Simulation summary

Formula & System & Theory & Remark & Initial-state In 1s core-level shift (CLS) from the mean In binding energy in the defect-free film [eV] & Defect-induced initial-state shift in the In 1s binding energy of the same atom [eV] \\
\hline
a-In–Ga–Zn–O with cation ratio In:Ga:Zn = 10:1:1 & In atom (bonded to 5 O and 1 H; to 5 O without the defect; 2.07 Å from the defect) at an O vacancy with one H 2.5 Å away (charge -1; as H on metal; the missing O was bonded to 2 In and 1 Ga; the metals nearest to the vacant site are In at 1.4 Å, Ga at 1.6 Å, In at 2.2 Å, In at 3.2 Å and In at 3.5 Å) & r²SCAN & not checked against measurements; a learned potential made the glass; metals trap two of the electrons, and in HSE06 such forms are almost never as stable as charge +1; without the cell's charged background, about 0.2 eV higher per unit of positive charge; with the core hole its sign may differ & -0.07 & 0.01 \\
amorphous In-Zn oxide (In:Zn = 5:1) & In atom (bonded to 4 O; 3.74 Å from the defect) at an O vacancy holding one H (charge -1; as H on metal; the missing O was bonded to 3 In; nearest metals In at 1.9 Å, In at 2.0 Å, In at 3.4 Å, In at 3.5 Å and Zn at 3.5 Å) & r²SCAN & not checked against measurements; a learned potential made the glass; it may ionize in a larger cell; metals trap two of the electrons, and in HSE06 such forms are almost never as stable as charge +1; without the cell's charged background, about 0.2 eV higher per unit of positive charge; with the core hole its sign may differ & 0.18 & -0.12 \\
amorphous indium gallium oxide with an atomic In:Ga ratio of 2:1 & In atom (bonded to 5 O; to 6 O without the defect; 2.65 Å from the defect) at an O vacancy (charge +2; the missing O was bonded to 2 In and 1 Ga; nearest metals Ga at 2.6 Å, In at 2.6 Å, In at 2.8 Å, In at 3.2 Å and In at 3.4 Å) & r²SCAN & not checked against measurements; a learned potential made the glass; includes a lasting rearrangement of the glass; without the cell's charged background, about 0.2 eV higher per unit of positive charge; with the core hole its sign may differ & 0.33 & 0.26 \\
amorphous indium zinc oxide with an atomic In:Zn ratio of 2:1 & In atom (bonded to 5 O and 1 H; to 6 O without the defect; 2.08 Å from the defect) at an O vacancy holding one H (charge +1; as H on metal; the missing O was bonded to 3 In and 1 Zn; nearest metals In at 2.0 Å, Zn at 2.2 Å, In at 2.2 Å, In at 2.7 Å and Zn at 3.3 Å) & r²SCAN & not checked against measurements; a learned potential made the glass; without the cell's charged background, about 0.2 eV higher per unit of positive charge; with the core hole its sign may differ & -0.03 & 0.39 \\
a-In–Ga–Zn–O with cation ratio In:Ga:Zn = 5:1:6 & In atom (bonded to 5 O; 3.33 Å from the defect) at interstitial H (charge +1; as a hydroxyl; nearest metals Ga at 2.4 Å, In at 2.6 Å, Zn at 2.9 Å, In at 3.1 Å and In at 3.2 Å) & r²SCAN & not checked against measurements; a learned potential made the glass; without the cell's charged background, about 0.2 eV higher per unit of positive charge; with the core hole its sign may differ & 0.10 & 0.11 \\
amorphous In-Ga-Zn oxide (In:Ga:Zn = 2:3:1) & In atom (bonded to 6 O; 3.55 Å from the defect) at interstitial H (charge -1; as a hydroxyl; nearest metals Ga at 2.5 Å, In at 2.7 Å, Ga at 2.9 Å, In at 2.9 Å and Ga at 3.1 Å) & r²SCAN & not checked against measurements; a learned potential made the glass; metals trap two of the electrons, and in HSE06 such forms are almost never as stable as charge +1; without the cell's charged background, about 0.2 eV higher per unit of positive charge; with the core hole its sign may differ & 0.12 & 0.14 \\